ZnMoO4 in P2/c | r2SCAN+D4 | energy of formation -2.02 eV per atom [observed: ZnMoO4 (P-1): formation enthalpy -1139.7 kJ/mol]